Simulation summary

* bare CoSi2(111) slab whose topmost trilayer is Si–Co–Si, surface Co atom (bonded to 7 Si, and to Hf of the adsorbate; 0.6 Å below the adsorbate-free surface's top heavy atom; one of 3 alike) beside intact adsorbed Hf(NMe2)4, coverage = 0.91/nm2: r²SCAN on r²SCAN+rVV10 geometries net Bader charge of the cobalt atom in the ground state -1.14 e, Q_Bader of Co (final state, incl. core-hole charge) -0.86 e